First-principles data

* molybdenum (space group Im-3m), isolated [111] nanowire with a diameter of 0.47 nm, made, 3 atoms per repeat, in a competing spin state with moments of up to 0.17 μB that sum to 0.49 μB: RPBE on rescaled r2SCAN geometries (remark: the relaxation wasn't fully converged; functionals differ widely on its moments) energy difference E − ENM per 3-atom cell 0.007 eV